- CeSe2Br2 (space group C2/m): r2SCAN+rVV10 electron density of states mass 28 m_e, effective density of conduction states at 300 K 3.8e+21 per cm³, distance to the next conduction band 0.06 eV, hole mass 3.1 m_e, hole mass within layers 6.0 m_e, hole density of states mass 9.0 m_e